First-principles data

Q: What does r2SCAN meta-GGA give for MnCo5 (space group P4/mmm, tetragonal)?
A: The mean Bader basin volume (Mn) is 11.0 Å³ and the mean Bader basin volume (Co) is 11.4 Å³.

Q: What does r2SCAN+rVV10 give for Fr2CuAsBr6 (space group Fm-3m)?
A: The mean Bader basin volume (Fr) is 38.8 Å³, the mean Bader basin volume (Cu) is 12.9 Å³, the mean Bader basin volume (As) is 16.8 Å³ and the mean Bader basin volume (Br) is 32.7 Å³.

Q: What does r2SCAN meta-GGA give for VAlGe (space group P3212, trigonal)?
A: The mean Bader basin volume (V) is 12.5 Å³, the mean Bader basin volume (Al) is 10.7 Å³ and the mean Bader basin volume (Ge) is 20.5 Å³.

Q: What does r2SCAN meta-GGA give for CaAu4Cd2 (space group I4/mmm)?
A: The mean Bader basin volume (Ca) is 13.8 Å³, the mean Bader basin volume (Au) is 23.8 Å³ and the mean Bader basin volume (Cd) is 16.6 Å³.

Q: What does r2SCAN meta-GGA give for Zr5TaC6 (space group C2/m, monoclinic)?
A: The mean Bader basin volume (Zr) is 11.3 Å³, the mean Bader basin volume (Ta) is 11.5 Å³ and the mean Bader basin volume (C) is 14.0 Å³.

Task: estimate the r2SCAN meta-GGA result for Ta3Ru4Zn (space group Pmmm).
Answer: mean Bader basin volume (Ta) 13.0 Å³, mean Bader basin volume (Ru) 17.7 Å³ and mean Bader basin volume (Zn) 11.5 Å³

Q: What does r2SCAN meta-GGA give for SrMgP2O7 (space group P21/c)?
A: The mean Bader basin volume (Sr) is 16.9 Å³, the mean Bader basin volume (Mg) is 5.0 Å³, the mean Bader basin volume (P) is 2.7 Å³ and the mean Bader basin volume (O) is 16.0 Å³.

Q: What does r2SCAN meta-GGA give for La2IrGa3 (space group Cm, monoclinic)?
A: The mean Bader basin volume (La) is 23.0 Å³, the mean Bader basin volume (Ir) is 26.8 Å³ and the mean Bader basin volume (Ga) is 20.8 Å³.

Q: What does r2SCAN meta-GGA give for BiMnS2Cl (space group Pnma)?
A: The mean Bader basin volume (Bi) is 22.7 Å³, the mean Bader basin volume (Mn) is 11.7 Å³, the mean Bader basin volume (S) is 25.6 Å³ and the mean Bader basin volume (Cl) is 27.6 Å³.

Task: estimate the r2SCAN meta-GGA result for La2CuIn8 (space group P4/mmm).
Answer: mean Bader basin volume (La) 23.5 Å³, mean Bader basin volume (Cu) 16.9 Å³ and mean Bader basin volume (In) 27.0 Å³

Task: estimate the r2SCAN meta-GGA result for Dy2Tl (space group Pmmn, orthorhombic).
Answer: mean Bader basin volume (Dy) 21.8 Å³ and mean Bader basin volume (Tl) 39.7 Å³

Task: estimate the r2SCAN+rVV10 result for LaB (space group Cmcm, orthorhombic).
Answer: mean Bader basin volume (La) 30.6 Å³ and mean Bader basin volume (B) 13.7 Å³

Q: What does r2SCAN+U+rVV10 give for MnZrI6 (space group P-31c)?
A: The mean Bader basin volume (Mn) is 13.4 Å³, the mean Bader basin volume (Zr) is 14.2 Å³ and the mean Bader basin volume (I) is 45.6 Å³.

Q: What does r2SCAN meta-GGA give for CaNi2B (space group P6222, hexagonal)?
A: The mean Bader basin volume (Ca) is 12.1 Å³, the mean Bader basin volume (Ni) is 14.6 Å³ and the mean Bader basin volume (B) is 11.6 Å³.

Q: What does r2SCAN meta-GGA give for Ti3Nb2Rh2 (space group I4/mmm)?
A: The mean Bader basin volume (Ti) is 10.6 Å³, the mean Bader basin volume (Nb) is 18.6 Å³ and the mean Bader basin volume (Rh) is 21.0 Å³.

Q: What does r2SCAN meta-GGA give for Cr2CoB2 (space group Cmmm, orthorhombic)?
A: The mean Bader basin volume (Cr) is 8.9 Å³, the mean Bader basin volume (Co) is 12.0 Å³ and the mean Bader basin volume (B) is 7.7 Å³.